DFT-r2SCAN gives ZrTi3Si3Ge (Pm) (+5.4% shear strain between [100] and [010]) a DOS within ~0.2 eV of EF of 0.370 states/eV per atom, a strain energy of 11.76 meV/atom and a shear stress of 4.371 GPa.

DFT-PBEsol gives TbNiC2 (Amm2) a DOS within ~0.2 eV of EF of 2.017 states/eV per atom, a mean Fermi speed of 0.703 10⁵ m/s, a spin polarization near EF of -85.10 % and a maximum local spin moment of 5.838 μ_B.

DFT-PBEsol gives Ga4 Mn1 Ni5 (P4/mmm, tetragonal) (pressure: 20 GPa) a DOS within ~0.2 eV of EF of 0.503 states/eV per atom, a spin polarization near EF of -7.44 % and a maximum local spin moment of 3.064 μ_B.

DFT-PBEsol predicts that Ti5Pb4 (I4/mmm) (on the lattice of Ti5In4) has a DOS within ~0.2 eV of EF of 0.940 states/eV per atom, a spin polarization near EF of -4.67 % and a maximum local spin moment of 0.289 μ_B.